Compound & Space group & System & Theory & Remark & Result \\
\hline
PtNiGeSi & Pm, #6 & under an applied pressure of 10 GPa & WC & - & near-Fermi-level density of states (DOS, window half-width ≈ 0.2 eV) 0.328 states/eV per atom \\
RuCoNi intermetallic & I4mm, #107 & - & PBEsol & - & near-Fermi-level density of states (DOS, window half-width ≈ 0.2 eV) 1.401 states/eV per atom; mean Fermi velocity ⟨v$_F$⟩ 3.015 10⁵ m/s; spin polarization near E$_F$ -7.18 %; polarization-averaged intraband plasma energy 6.058 eV; basal-plane Drude plasma energy ħω_p 6.500 eV; ω$_p$ ∥ c 5.061 eV \\
AlTaNbMo$_3$ intermetallic & Cmm2, #35 & - & PBEsol & - & near-Fermi-level density of states (DOS, window half-width ≈ 0.2 eV) 0.514 states/eV per atom \\
NaScNb2O6 & P4/mmm & - & AM05 & - & near-Fermi-level density of states (DOS, window half-width ≈ 0.2 eV) 0.522 states/eV per atom \\
IrCuAl6 & P-6m2 & at 3 GPa & PBE & - & near-Fermi-level density of states (DOS, window half-width ≈ 0.2 eV) 0.328 states/eV per atom \\
La$_3$Ag$_3$Si$_2$Ge & P$\bar{6}$, #174 & +1% (0001) biaxial strain, out-of-plane dimension fixed & r2SCAN & doubtful & near-Fermi-level density of states (DOS, window half-width ≈ 0.2 eV) 0.105 states/eV per atom \\
barium palladium arsenide (BaPd$_2$As$_2$) & P4/mmm, #123 & - & PW91 & - & near-Fermi-level density of states (DOS, window half-width ≈ 0.2 eV) 0.399 states/eV per atom \\
titanium molybdenum nitride (TiMo$_3$N$_2$) & Imm2, #44 & - & BLYP & - & near-Fermi-level density of states (DOS, window half-width ≈ 0.2 eV) 0.386 states/eV per atom \\
tantalum tungsten molybdenum arsenide (TaWMo$_2$As$_4$) & P$\bar{6}$m2, #187 & - & WC & - & near-Fermi-level density of states (DOS, window half-width ≈ 0.2 eV) 1.040 states/eV per atom \\
rocksalt VN & Fm$\bar{3}$m, #225 & - & optB86b-vdW & - & near-Fermi-level density of states (DOS, window half-width ≈ 0.2 eV) 0.839 states/eV per atom; mean Fermi velocity ⟨v$_F$⟩ 4.429 10⁵ m/s \\
copper tin oxide (CuSnO$_2$) & P4/nmm, #129 & - & PBE & - & near-Fermi-level density of states (DOS, window half-width ≈ 0.2 eV) 0.381 states/eV per atom \\
neodymium palladium oxide (Nd$_2$PdO$_4$) & I4/mmm, #139 & - & r2SCAN & doubtful & near-Fermi-level density of states (DOS, window half-width ≈ 0.2 eV) 0.242 states/eV per atom; spin polarization near E$_F$ -26.10 % \\
titanium molybdenum nitride (TiMoN) & I$\bar{4}$m2, #119 & - & revPBE & - & near-Fermi-level density of states (DOS, window half-width ≈ 0.2 eV) 0.518 states/eV per atom \\
ordered Ta$_{0.5}$Nb$_{0.5}$VSi$_2$ & Pmmm, #47 & under an applied pressure of 8 GPa & PBEsol & - & near-Fermi-level density of states (DOS, window half-width ≈ 0.2 eV) 0.616 states/eV per atom \\
GaAlSe3 & R-3 & - & PBE+D3(BJ) & doubtful & near-Fermi-level density of states (DOS, window half-width ≈ 0.2 eV) 0.010 states/eV per atom \\
TaVC2 & P4/mmm & on the lattice of TaNbC2 & r2SCAN & - & near-Fermi-level density of states (DOS, window half-width ≈ 0.2 eV) 0.559 states/eV per atom; mean Fermi velocity ⟨v$_F$⟩ 4.838 10⁵ m/s; VRH shear modulus G 170.3 GPa; E$_{Hill}$ 403.7 GPa; c$_{11}$ 455.3 GPa; c$_{12}$ 89.78 GPa \\
ordered Hf$_{0.25}$Ti$_{0.75}$Si & Pmmm, #47 & - & PBE & - & near-Fermi-level density of states (DOS, window half-width ≈ 0.2 eV) 0.529 states/eV per atom \\
Si4CGe3 & Amm2 & - & PBEsol & - & near-Fermi-level density of states (DOS, window half-width ≈ 0.2 eV) 0.125 states/eV per atom \\
Ni6GaSi & P4/mmm & +1% uniaxial strain along [110] & WC & - & near-Fermi-level density of states (DOS, window half-width ≈ 0.2 eV) 0.924 states/eV per atom \\
thorium osmium boride (ThOs$_2$B$_2$) & Fddd, #70 & +1% equibiaxial strain in (010) & r²SCAN+SOC & - & near-Fermi-level density of states (DOS, window half-width ≈ 0.2 eV) 0.290 states/eV per atom \\
Bi-IV & Cmce, #64 & +1.6% (001) biaxial strain, out-of-plane dimension fixed & PBEsol & - & near-Fermi-level density of states (DOS, window half-width ≈ 0.2 eV) 0.535 states/eV per atom; E(ε) − E(0) 4.953 meV/atom; average in-plane normal stress (+ tensile, − compressive) 1.638 GPa \\
gold aluminum oxide (AuAlO$_2$) & R$\bar{3}$m, #166 & - & PBE & doubtful & near-Fermi-level density of states (DOS, window half-width ≈ 0.2 eV) 0.059 states/eV per atom \\
PtSeTe & P3m1, #156 & +2.4% [11$\bar{2}$0] uniaxial strain & PBEsol & - & near-Fermi-level density of states (DOS, window half-width ≈ 0.2 eV) 0.330 states/eV per atom; E(ε) − E(0) 4.722 meV/atom; tension-positive uniaxial stress 2.985 GPa \\
titanium nitride (TiN) & - & - & MS2 & - & near-Fermi-level density of states (DOS, window half-width ≈ 0.2 eV) 0.390 states/eV per atom; mean Fermi velocity ⟨v$_F$⟩ 7.616 10⁵ m/s \\